Computed values

We ran ωB97X-D3(BJ) on gaseous SiF2(OH)2 (name: difluorodihydroxysilane) and found that its net Hirshfeld charge on the Si atom is 0.62 e, its Hirshfeld net atomic charge on each fluorine is -0.19 e and its net Hirshfeld charge per coordinated OH group is -0.12 e.
When an Mo adatom at a close-packed step edge on Mo(110) is calculated with transition-state theory on PBEsol with r2SCAN+rVV10's prefactor (remark: the same calculation in r2SCAN+rVV10 missed its lab check on barriers), the per-path rate constant for hopping along the foot of the step at 25 °C is 31 s⁻¹, the per-path rate constant for hopping along the foot of the step at 100 °C is 5000 s⁻¹, the per-path rate constant for hopping along the foot of the step at 250 °C is 1.6e+06 s⁻¹ and the per-path rate constant for hopping along the foot of the step at 400 °C is 4e+07 s⁻¹.
We ran r2SCAN on an In atom (neighbours O at 2.10, 2.14, 2.16, 2.31, 2.37 and 2.38 Å; nearest metal In at 3.34 Å; 4.77 Å from the defect) at an O vacancy (charge +1; the missing O was bonded to 3 In and 1 Ga; nearest metals Ga at 1.7 Å, In at 2.2 Å, In at 2.5 Å, In at 2.9 Å and In at 3.4 Å) in amorphous phase of In-Ga-Zn-O with 3:1:1 cation stoichiometry (remark: not checked against measurements; a learned potential made the glass; this method's Ga and In couplings were 30 to 70% too small in two measured radicals; the isotropic part lacks core polarization; this form is never the stable one in HSE06) and found that its ¹¹⁵In isotropic hyperfine coupling constant is 61.5 MHz, its smallest-magnitude principal value of the ¹¹⁵In hyperfine tensor is 59.6 MHz, its principal hyperfine parameter Aii of ¹¹⁵In (second largest in magnitude) is 60.0 MHz and its principal value of A(¹¹⁵In) with the largest magnitude is 64.9 MHz.
We ran RPBE//rev-vdW-DF2 on the reaction Ir(EtCp)* + H* → Ir* + EtCpH* on Ir(211) (EtCpH: 1-ethylcyclopentadiene) (remark: this method puts whole depositions too far uphill) and found that its reaction energy E_rxn, non-interacting separate adsorbates is 0.25 eV.
When the reaction C3H9Si* + H2 → C3H10Si + H* at a full inhibitor layer of hexamethyldisilazane (bound by SiMe3(NHSiMe3) + H* → SiC3H9* + SiC3H11N; 0.7 per nm²) on methylated amorphous SiO2 with 2.8 Si-CH3/nm² and 1.4 OH/nm² (model of SiOCH) (1.45 nm² cell, gas at 10 Pa) is calculated with transition-state theory on ωB97M-V//r2SCAN+rVV10 (remark: r2SCAN+rVV10 missed its lab check on layers' densities and losses; one patch of a glass that a learned potential made; the slab may have a lower form), the kB T² d ln k/dT for the reaction from the adsorbed state at 250 °C is 2.73 eV, the log10 of the first-order rate constant for reaction of the adsorbed species, in s⁻¹, at 250 °C is -15.8, the log10 of the reverse rate constant in s⁻¹ at 250 °C is -4.3, the Ea for desorption of the gaseous product (Arrhenius, 250 °C) is 0.39 eV, the log10 k_des (k_des in s⁻¹) for the gaseous product at 250 °C is 11.9 and the log10 of the reactive sticking coefficient at 250 °C is -28.6.
When CH3O* on Ru(10-15) (1.35 nm² cell) is calculated with rev-vdW-DF2 (remark: a forced packing, past saturation), the surface work function at 11.8 adsorbates/nm² is 3.27 eV and the adsorbate Bader charge, averaged over the adlayer, at 11.8 adsorbates/nm² is -0.50 e.
We ran RPBE on a substitutional Ni dopant in Al (remark: the same calculation in PBEsol missed its lab check) and found that its V_rel is -10.6 Å^3, its rate of change of formation energy with (111) in-plane biaxial tensile strain is 54 meV/% and its strain derivative of the defect formation energy under uniaxial tension along [100] is 15 meV/%.
We ran HSE06 on Mg-site Sc in MgO (magnesium oxide) (remark: this method missed its lab check on levels) and found that its zero-phonon line (ZPL) for hole capture at q = 0 is 6.27 eV, its Franck–Condon shift for hole capture at charge 0 is 1.28 eV, its mean energy of the phonons coupled to hole capture by a centre of charge 0 is 78 meV, its lower bound on the Huang–Rhys factor S for hole capture in charge state 0 is 16.4, its classical hole capture barrier from the configuration coordinate diagram (initial charge 0) is 4.86 eV and its peak emission energy Eem for hole capture at charge 0 (if radiative) is 4.99 eV.